DFT results

r2SCAN+rVV10 run on C₈H₄ClN₂OTl(001) surface [#14], top layer a half layer of H, then Cl finished: surface energy σ = 0.13 J/m²
r2SCAN meta-GGA run on delta-AuSn(101̄0) surface [#194], top layer Sn, then 2 Au finished: surface energy σ = 0.63 J/m²